Simulation summary

Calculations on Mg on Al's site next to interstitial H in wurtzite AlN (P63mc) (charge +1, spin 1/2, about Cs symmetry, nucleus: Al with 4 N at 1.87 to 1.91 Å, 1.91 Å from the atom with the most spin) with HSE06 yield a ²⁷Al C_Q of 5.10 MHz, an electric field gradient asymmetry parameter of 0.14, a spin-up minus spin-down electron count in the atom's Voronoi cell of -0.001 electrons, an integrated s spin density inside the atomic PAW sphere of -0.003 electrons, a local p-channel spin population (PAW-sphere projection) of -0.003 electrons and a d-projected spin magnetization within the atom's PAW sphere of 0.005 electrons.